{"compound": "V3Cu", "space_group": "Cmmm, #65", "method": "LDA", "volume [Å³/atom]": 12.1}
{"compound": "L12 Fe3Ga", "space_group": "Pm-3m", "system": "-1% biaxial strain in the (001) plane", "method": "LAK", "net moment [μB/atom]": 1.98}
{"compound": "YGa2Ge2", "space_group": "I4/mmm, #139", "method": "r2SCAN", "resistivity times mean free path, ρλ (along c) [10⁻¹⁶ Ω m²]": 40.15}
{"compound": "MgCd2Zn", "space_group": "Fm-3m", "method": "PBEsol", "lowest optical phonon at the zone centre (negative if imaginary) [cm⁻¹]": 88.13}
{"compound": "Cs2KCoH6", "space_group": "Fm-3m, #225", "method": "r2SCAN", "remark": "without LO-TO splitting", "top optical phonon [cm-1]": 1705}
{"compound": "Fr2LuAgI5Br", "space_group": "I4mm", "method": "r2SCAN+SOC", "energy of formation [eV/atom]": -1.59}
{"compound": "KInH2", "space_group": "Cmcm, #63", "method": "MACE-MPA-0 (machine-learned potential)", "volume [Å³/atom]": 22.5}
{"compound": "ZrNi2Cd3", "space_group": "P6/mmm, #191", "method": "PBEsol", "elastic constant C33 [GPa]": 193.1, "elastic constant C44 [GPa]": 51.98, "Poisson's ratio (Hill average)": 0.352, "longitudinal speed of sound in a polycrystal [km/s]": 4.474, "transverse speed of sound in a polycrystal [km/s]": 2.139, "elastic Debye temperature [K]": 276.8}
{"compound": "FrRb2H3", "space_group": "P-3m1, #164", "method": "PBEsol", "mean electronic relative permittivity": 3.262, "long-wavelength refractive index (mean over directions)": 1.806, "birefringence (extraordinary less ordinary index)": -0.003}
{"compound": "GaCl2I", "space_group": "P-1, #2", "system": "at 1 GPa", "method": "rVV10", "volume [Å³/atom]": 29.3}
{"compound": "Pt5AlGe", "space_group": "P4/mmm, #123", "method": "r2SCAN", "energy of formation [eV/atom]": -0.60}
{"compound": "Co2In3", "space_group": "P-3m1, #164", "method": "HSE06", "remark": "doubtful", "bulk modulus [GPa]": 62}
{"compound": "V2SnWS8", "space_group": "Pmm2", "method": "rVV10", "volume [Å³/atom]": 19.5}
{"compound": "ZrTi2S2Se4", "space_group": "P3m1, #156", "method": "rVV10", "lowest optical phonon at the zone centre (negative if imaginary) [cm⁻¹]": 24.29}
{"compound": "HfTiS6", "space_group": "Pm, #6", "method": "r2SCAN+D3(BJ)", "highest zone-centre vibration of the computed cell [cm⁻¹]": 576.2, "energy of mixing from HfS3 and TiS3 in the P21/m structure [meV/atom]": 11.46}
{"compound": "Sr2VWO6", "space_group": "Fm-3m, #225", "method": "HSE06", "remark": "not the ground state; doubtful", "volume [Å³/atom]": 12.5}
{"compound": "In3Ga2P3As2", "space_group": "Imm2, #44", "method": "HISS", "theoretical band gap [eV]": 1.64}
{"compound": "Pb3W2N6", "space_group": "I4/mmm", "method": "SevenNet-l3i5 (machine-learned potential)", "shear modulus (Hill average) [GPa]": 27.23, "Young's modulus (Hill average) [GPa]": 75.53, "elastic constant C11 [GPa]": 172.1, "elastic constant C12 [GPa]": 142.3, "elastic constant C13 [GPa]": 75.17, "elastic constant C33 [GPa]": 123.5}
{"compound": "CdHg2ZnTe4", "space_group": "P3m1", "method": "PBEsol", "volume [Å³/atom]": 32.8}
{"compound": "Sb4Se3", "space_group": "R-3m, #166", "system": "-2% uniaxial strain along [1-100]", "method": "MACE-MPA-0+D3(BJ) (machine-learned potential)", "lowest optical phonon at the zone centre (negative if imaginary) [cm⁻¹]": 41.09}
{"compound": "Mg4CdZnO6", "space_group": "P2/m, #10", "method": "HSE06", "theoretical smallest direct gap [eV]": 4.272}
{"compound": "LiRuIn2", "space_group": "Fm-3m", "method": "WC", "density of states within about 0.2 eV of the Fermi level [states/eV per atom]": 0.496, "mean Fermi velocity [10⁵ m/s]": 6.444}
{"compound": "RhPd2Sn", "space_group": "P4/mmm, #123", "method": "HSE06", "lowest optical phonon at the zone centre (negative if imaginary) [cm⁻¹]": 113.5}
{"compound": "zirconium ditelluride", "space_group": "R-3m, #166", "system": "at 3 GPa", "method": "rVV10", "remark": "without LO-TO splitting", "top optical phonon [cm-1]": 216}